{"compound": "(001)-oriented anatase TiO₂ after surface hydroxylation (4.7 × 10¹⁴ terminal OH groups/cm²)", "system": "C atom (in C2H5O; bonded to 3 H and C) of the adsorbed product of the step OH* + EtOH → OEt* + H2O, areal coverage of 0.78 per square nanometer", "method": "HSE06 ΔSCF on r²SCAN+rVV10 geometries", "remark": "not checked against measurements; the real surface's full reconstruction is left out; the product may have lower forms", "core-level C 1s binding-energy shift (relative to C bonded to 3 H and C in gaseous EtOH) [eV]": -0.65}
{"compound": "corundum (Al₂O₃)", "system": "carbon–magnesium complex (C_O–Mg_Al), charge +1, atom: C with 2 O at 1.55 to 1.59 Å, 2 Al at 2.02 to 2.06 Å and 1 Mg at 2.13 Å, part of the defect", "method": "HSE06 ΔSCF on r²SCAN geometries", "remark": "such values missed their lab check", "core-level C 1s binding-energy shift (relative to C on Al's site at charge +1) [eV]": -5.99}